With CCSD(T)//ωB97X-D3(BJ), we obtain for the removal of one chlorine atom from an isolated B(SiCl3)Cl2 molecule to leave B(SiCl3)Cl (remark: not checked against measurements) a bond strength (BDE, 0 K) of 5.04 eV.
Calculations on the removal of one oxygen atom from an isolated SiF3O molecule to leave SiF3 with B2GP-PLYP-D3(BJ)//ωB97X-D3(BJ) (remark: not checked against measurements) yield a bond strength (BDE, 0 K) of 4.85 eV.
With r²SCAN-D4//ωB97X-D3(BJ), we obtain for the gas-phase dissociation NHSiMe3 → (CH3)2SiNH + CH3 (parent molecule: trimethylsilylaminyl radical) (remark: not checked against measurements) a bond strength (BDE, 0 K) of 1.76 eV.
With ωB97M-V//ωB97X-D3(BJ), we obtain for the removal of one chlorine atom from an isolated GeF3Cl molecule to leave GeF3 (remark: not checked against measurements) a bond strength (BDE, 0 K) of 3.96 eV.
With B2GP-PLYP-D3(BJ)//ωB97X-D3(BJ), we obtain for the gas-phase dissociation BCl(NMe3) → B(NMe3) + Cl (remark: not checked against measurements) a bond strength (BDE, 0 K) of 4.78 eV.
Calculations on the removal of one chlorine atom from an isolated RhClBr2 molecule to leave RhBr2 with PBE0-D3(BJ)//ωB97X-D3(BJ) (remark: not checked against measurements; a ground state's spin is unsure) yield a bond strength (BDE, 0 K) of 2.14 eV.
With B2GP-PLYP-D3(BJ)//ωB97X-D3(BJ), we obtain for the gas-phase dissociation ZnEt2(py) → ZnEt(py) + C2H5 (py: pyridine) (remark: not checked against measurements) a bond strength (BDE, 0 K) of 2.77 eV.
With B2GP-PLYP-D3(BJ)//ωB97X-D3(BJ), we obtain for the gas-phase dissociation AlH3(NHMe2) → AlH3 + HNMe2 (remark: not checked against measurements) a bond strength (BDE, 0 K) of 1.35 eV.
With ωB97M-V//ωB97X-D3(BJ), we obtain for the gas-phase dissociation nPrCOOH → CH3CH2CH2CO2 + H (parent molecule: butyric acid) (remark: not checked against measurements) a bond strength (BDE, 0 K) of 4.69 eV.
Calculations on the gas-phase dissociation Cu(acac)(NH3) → Cu(NH3) + acac (acac: acetylacetonato) with r²SCAN-D4//ωB97X-D3(BJ) (remark: not checked against measurements) yield a bond strength (BDE, 0 K) of 4.07 eV.
Calculations on the gas-phase dissociation InOCl → InO + Cl with ωB97M-V//ωB97X-D3(BJ) (remark: not checked against measurements) yield a bond strength (BDE, 0 K) of 3.10 eV.
With r²SCAN-D4//ωB97X-D3(BJ), we obtain for the removal of one bromine atom from an isolated FeOBr molecule to leave FeO (remark: not checked against measurements; the double hybrid and the other functionals disagree) a bond strength (BDE, 0 K) of 3.48 eV.
Calculations on the removal of one chlorine atom from an isolated BClI2 molecule to leave BI2 with B2GP-PLYP-D3(BJ)//ωB97X-D3(BJ) (remark: not checked against measurements) yield a bond strength (BDE, 0 K) of 4.89 eV.
With ωB97M-V//ωB97X-D3(BJ), we obtain for the gas-phase dissociation BMeI → BI + CH3 (remark: not checked against measurements) a bond strength (BDE, 0 K) of 2.97 eV.
With CCSD(T)//ωB97X-D3(BJ), we obtain for the gas-phase dissociation Ru(CO)2(CNMe) → Ru(CO)2 + CNMe (CNMe: methyl isocyanide) (remark: not checked against measurements) a bond strength (BDE, 0 K) of 1.89 eV.
With PBE0-D3(BJ)//ωB97X-D3(BJ), we obtain for the gas-phase dissociation InMeEt → InMe + C2H5 (remark: not checked against measurements) a bond strength (BDE, 0 K) of 0.88 eV.
With r²SCAN-D4//ωB97X-D3(BJ), we obtain for the removal of one hydrogen atom from an isolated HSCH2CH2SH molecule to leave HSCH2CH2S (parent molecule: 1,2-ethanedithiol) (remark: not checked against measurements) a bond strength (BDE, 0 K) of 3.56 eV.
Calculations on the gas-phase dissociation InEt → In + C2H5 with PBE0-D3(BJ)//ωB97X-D3(BJ) (remark: not checked against measurements) yield a bond strength (BDE, 0 K) of 1.85 eV.
With r²SCAN-D4//ωB97X-D3(BJ), we obtain for the gas-phase dissociation InMe2F → InMe2 + F (remark: not checked against measurements) a bond strength (BDE, 0 K) of 5.17 eV.
With r²SCAN-D4//ωB97X-D3(BJ), we obtain for the gas-phase dissociation Zn(SiH3)2 → Zn(SiH3) + SiH3 (remark: not checked against measurements) a bond strength (BDE, 0 K) of 2.69 eV.
Calculations on the gas-phase dissociation AlPhCl2 → AlPhCl + Cl with B2GP-PLYP-D3(BJ)//ωB97X-D3(BJ) (remark: not checked against measurements) yield a bond strength (BDE, 0 K) of 5.08 eV.
With CCSD(T)//ωB97X-D3(BJ), we obtain for the gas-phase dissociation BMe2Et → BMeEt + CH3 (remark: not checked against measurements) a bond strength (BDE, 0 K) of 4.39 eV.
With ωB97M-V//ωB97X-D3(BJ), we obtain for the gas-phase dissociation Zr(NCO)(OMe)3 → Zr(NCO)(OMe)2 + OCH3 (remark: not checked against measurements) a bond strength (BDE, 0 K) of 4.88 eV.
Calculations on the gas-phase dissociation NEtMe → CH3NCHCH3 + H (parent molecule: ethylmethylaminyl radical) with r²SCAN-D4//ωB97X-D3(BJ) (remark: not checked against measurements) yield a bond strength (BDE, 0 K) of 1.42 eV.
With ωB97M-V//ωB97X-D3(BJ), we obtain for the gas-phase dissociation Se(iPr) → Se + iPr (remark: not checked against measurements) a bond strength (BDE, 0 K) of 2.53 eV.
Calculations on the gas-phase dissociation MgH(OiPr) → Mg(OiPr) + H with B2GP-PLYP-D3(BJ)//ωB97X-D3(BJ) (remark: not checked against measurements) yield a bond strength (BDE, 0 K) of 2.84 eV.
Calculations on the gas-phase dissociation Si(NHMe) → Si + NHMe with CCSD(T)//ωB97X-D3(BJ) (remark: not checked against measurements) yield a bond strength (BDE, 0 K) of 4.15 eV.
Calculations on AuCl(CO)(g) dissociating to AuCl(g) and CO(g) with r²SCAN-D4//ωB97X-D3(BJ) (remark: not checked against measurements) yield a bond strength (BDE, 0 K) of 2.73 eV.
With B2GP-PLYP-D3(BJ)//ωB97X-D3(BJ), we obtain for the gas-phase dissociation TiF(OH) → TiF + OH (remark: not checked against measurements) a bond strength (BDE, 0 K) of 5.31 eV.
Calculations on the gas-phase dissociation YCl3(NCMe) → YCl3 + MeCN (NCMe: acetonitrile) with PBE0-D3(BJ)//ωB97X-D3(BJ) (remark: not checked against measurements) yield a bond strength (BDE, 0 K) of 1.34 eV.
With r²SCAN-D4//ωB97X-D3(BJ), we obtain for the gas-phase dissociation NbEtCl4 → NbCl4 + C2H5 (remark: not checked against measurements) a bond strength (BDE, 0 K) of 1.51 eV.
With ωB97M-V//ωB97X-D3(BJ), we obtain for the removal of one bromine atom from an isolated PtBr2(CO) molecule to leave PtBr(CO) (remark: not checked against measurements; includes a large, rough spin-orbit shift) a bond strength (BDE, 0 K) of 1.92 eV.